First-principles data

According to DFT-r2SCAN, a neutral Hg vacancy (site 3 of 3) in rhombohedral ordered Hg0.75Zn0.25Se0.5Te0.5 [R3m] (32-site supercell) has a mean outward relaxation of the nearest neighbours around the defect of -0.314 angstrom and a largest host-atom relaxation distance of 0.330 angstrom.